Calculated properties

According to r²SCAN, C15 Laves phase BaRh2 has a R(450 nm) of 40 %, a R(550 nm) of 56 %, a R(633 nm) of 59 % and a R(650 nm) of 57 %.
According to r²SCAN, CaRuPtGe2 [I-4m2] has a R(450 nm) of 40 %, a R(550 nm) of 43 %, a R(633 nm) of 49 % and a R(650 nm) of 49 %.
At the r²SCAN level, V5FeRu4 [P4/mmm] shows a R(450 nm) of 63 %, a R(550 nm) of 56 %, a R(633 nm) of 58 % and a R(650 nm) of 58 %.
At the r²SCAN level, CaPd2Sn [R-3m] shows a R(450 nm) of 38 %, a R(550 nm) of 46 %, a R(633 nm) of 51 % and a R(650 nm) of 53 %.
According to r²SCAN, CuAuZn4 [C2/m] has a R(450 nm) of 70 %, a R(550 nm) of 76 %, a R(633 nm) of 77 % and a R(650 nm) of 77 %.
According to r²SCAN, La3IrAl3Sn2 [P-62m] has a R(450 nm) of 49 %, a R(550 nm) of 51 %, a R(633 nm) of 49 % and a R(650 nm) of 49 %.
According to r²SCAN, LaZn9Ga3 [C2/m] has a R(450 nm) of 73 %, a R(550 nm) of 76 %, a R(633 nm) of 75 % and a R(650 nm) of 75 %.
At the r²SCAN level, Hf2TiIr3 [Immm] shows a R(450 nm) of 52 %, a R(550 nm) of 51 %, a R(633 nm) of 50 % and a R(650 nm) of 50 %.
According to r²SCAN, Ta2VGa2 [P4/mbm] has a R(450 nm) of 49 %, a R(550 nm) of 50 %, a R(633 nm) of 50 % and a R(650 nm) of 50 %.
At the r²SCAN level, Au3Al [C2/m] shows a R(450 nm) of 60 %, a R(550 nm) of 61 %, a R(633 nm) of 69 % and a R(650 nm) of 71 %.
According to r²SCAN, W7Mo5 [C2/m] has a R(450 nm) of 54 %, a R(550 nm) of 57 %, a R(633 nm) of 57 % and a R(650 nm) of 57 %.
According to r²SCAN, Sr2MgIr3Sn4 [P-4m2] has a R(450 nm) of 38 %, a R(550 nm) of 54 %, a R(633 nm) of 54 % and a R(650 nm) of 55 %.
According to r²SCAN, MoNiAu2 [P4mm] has a R(450 nm) of 58 %, a R(550 nm) of 60 %, a R(633 nm) of 65 % and a R(650 nm) of 66 %.
At the r²SCAN level, Hf2In5 [P4/mbm] shows a R(450 nm) of 51 %, a R(550 nm) of 55 %, a R(633 nm) of 55 % and a R(650 nm) of 56 %.
According to r²SCAN, Ca6SbO8 [Fm-3m] has a R(450 nm) of 11 %, a R(550 nm) of 12 %, a R(633 nm) of 11 % and a R(650 nm) of 10 %.
At the r²SCAN level, DyRhZn [Pnma] shows a R(450 nm) of 54 %, a R(550 nm) of 56 %, a R(633 nm) of 56 % and a R(650 nm) of 57 %.